Computed values

isolated In atom adsorbed at the B-type ledge of Cu(111) (triangular microfacet geometry); r2SCAN+rVV10 (remark: this method missed its lab check on metal adatoms); step-foot adsorption energy, E_ads = E(slab+atom) − E(slab) − E(atom) -3.503 eV